Computed values

## tetragonal MgIn2Se4 (magnesium indium selenide) [I-42m], (101) surface plane, 15.5 Å film
hybrid DFT (HSE06) results
electron affinity (EA): 4.64 eV